Calculated properties

[r2SCAN meta-GGA] Fe₆Pd₈CoNi (space group Cmmm): magnetic moment per atom = 1.53 Bohr magnetons per atom
[DFT-LDA] Sr₂PdZnAl₆ (space group R-3): electronic density of states near the Fermi level (within about 0.4 eV) = 0.301 states/eV per atom
[DFT-LDA] In7FeSe8 (space group P3m1), close pair (remark: doubtful: it includes the strain energy of another functional's geometry): energy of the pair relative to the two isolated defects = 0.129 eV
[HSE06 hybrid DFT] Pt2Ni6Ge3Si5 (space group Pm), neutral Ni vacancy (site 4 of 6), 32-atom cell, from the pure elements (remark: doubtful: it includes the strain energy of another functional's geometry): defect formation enthalpy ΔHf = 2.08 eV
[DFT (PBEsol)] In₄GeS₃ (space group Pmmn): volume = 25.5 Å^3/atom
[r2SCAN+rVV10] Ti2NbMn3 (space group P4/mmm), neutral Ti vacancy, 24-atom cell (remark: doubtful): electronic density of states near the Fermi level (within about 0.4 eV) = 0.762 states/eV per atom, spin polarisation of the electronic states near the Fermi level = -47.27 %, total magnetic moment per cell = 11.88 μ_B, largest local magnetic moment (spin contribution) = 3.086 μ_B
[PET-OMat-S (machine-learned potential)] Mg₃PtGa₃Ge₂ (space group P-62m): formation energy from the elements = -0.35 eV per atom
[r2SCAN meta-GGA] Cd2AlIn3O8 (space group R-3m) (remark: doubtful): hole eff. mass (directional harmonic avg.) = 1.484 m₀